Pb5SSe3Te [Cm], neutral Se vacancy (site 2 of 3), 30-atom cell by HSE06 → theoretical widest gap near the Fermi level 0.569 eV, theoretical gap between filled and empty levels 0.569 eV
HgCrF6 [R-3] by GAM → largest spin moment on one atom 2.107 μB
Pd5PtAl2 [I4/mmm] by WC (remark: doubtful: it includes the strain energy of another functional's geometry) → formation energy -0.64 eV/atom
MgPb2S2Se(11-20) [P3m1, no. 156], thickness t = 6.1 Å by r2SCAN → surface energy 0.55 J/m2
TaCo(010) [Cmcm, no. 63], thickness t = 12.4 Å by HSE06 → density of states within about 0.2 eV of the Fermi level 0.510 states/eV per atom
LaY5N6 [C2/m, no. 12], Sr(Y) (site 2 of 3), 1 out of 20 by r²SCAN+SOC → substitution energy 3.41 eV
Ga2AlN2P(100) [Imm2, no. 44], thickness t = 5.1 Å by HISS → theoretical smallest direct gap 2.810 eV
Rb2NaP(10-10) [P63/mmc, no. 194], thickness t = 13.7 Å by BLYP → surface energy 0.33 J/m2
NbSe2I2 [C2/m, no. 12] by HSE12 → theoretical band gap 2.11 eV
Sc2PBi [R-3m] by r²SCAN+SOC → density of states within about 0.2 eV of the Fermi level 0.331 states/eV per atom, mean Fermi velocity 4.816 10⁵ m/s
ScHfCoZn [P4mm], Zr substituting for Hf, 12.5% Zr by r2SCAN (remark: doubtful) → net spin moment of the cell 5.257 μB, largest spin moment on one atom 1.447 μB
Ni3InBi [P-6m2, no. 187] by PET-OMat-S (machine-learned potential) → formation energy 0.07 eV/atom
HfNiGe(110) [F-43m, no. 216], thickness t = 10.2 Å by PBEsol → surface energy 2.42 J/m2
BiSb5SeTe8 [Cm], sheet, 1 layer by PBEsol+D3(BJ) (remark: doubtful) → electron affinity 4.37 eV
rock-salt SrPo(001), thickness t = 16.9 Å by LDA → ionization potential 4.89 eV
In7P2As2Sb3 [P1, no. 1], neutral V(In) (site 1 of 7), 28-atom supercell, elemental reference states by r2SCAN → formation energy 3.46 eV
ScTaFe4 [F-43m, no. 216], neutral N(i), periodic cell with 24 atoms by r2SCAN → largest shift of a host atom 0.413 Å
SrZnGa(11-20) [P63/mmc, no. 194], thickness t = 6.8 Å by HSE06 → theoretical band gap 0.00 eV
FeCo2Ni [P3m1], Cr substituting for Fe (next to 9 Fe and 3 Ni), 11.1% Cr by r2SCAN (remark: doubtful) → lattice constant a 2.486 Å, lattice constant c 24.58 Å, mean distance from the doped site to its 12 nearest neighbours 2.528 Å, change in volume per atom 0.411 %
BaMg5Pt2 [Immm, no. 71] by HISS → density of states within about 0.2 eV of the Fermi level 0.452 states/eV per atom
ZrGa2(010) [Cmmm, no. 65], thickness t = 19.2 Å by PBEsol → density of states within about 0.2 eV of the Fermi level 0.370 states/eV per atom
MgHf2Ga9 [P4/mmm], Ta substituting for Hf, 1 in 8 by MS1 → density of states within about 0.4 eV of the Fermi level 0.377 states/eV per atom
Ni2CuSn [P4/mmm, no. 123], neutral Cu(Sn), periodic cell with 32 atoms by r2SCAN → mean outward shift of the defect site's first shell of neighbours -0.059 Å, largest shift of a host atom 0.088 Å
AgAl6(11-20) [R-3m, no. 166], thickness t = 7.2 Å by PBEsol → density of states within about 0.2 eV of the Fermi level 0.411 states/eV per atom
KCdFCl2 [P21/m, no. 11] by HISS → theoretical widest gap near the Fermi level 6.051 eV, theoretical gap between filled and empty levels 6.051 eV
PtAgCu5Al [R3m], Pb substituting for Ag, 1 in 4 by PBEsol → substitution energy 0.60 eV
Pt2NiCuAl6 [P3m1, no. 156], neutral V(Al) (next to 3 Ni and 3 Pt), periodic cell with 30 atoms by r²SCAN+SOC → density of states within about 0.4 eV of the Fermi level 0.246 states/eV per atom
Au5Ag2 [C2/c], (110) surface, 9.3 Å film by PBEsol → density of states within about 0.2 eV of the Fermi level 0.298 states/eV per atom
BaZnIn3 [I4mm] by MS0 → density of states within about 0.4 eV of the Fermi level 0.350 states/eV per atom
CuInTe2 [I-42d, no. 122], Ti(In), 1 out of 10 by LDA (remark: doubtful: the moment doesn't fit the electron count, so bands are partly filled on this k-mesh) → net spin moment of the cell 0.763 μB, largest spin moment on one atom 0.922 μB
half-Heusler MgNiSb, Cd(Mg), 25% Cd doping by HSE06 → density of states within about 0.4 eV of the Fermi level 0.376 states/eV per atom
NaO2Cl(001) [C2/c, no. 15], thickness t = 11.4 Å by r²SCAN+rVV10 → surface energy 0.32 J/m2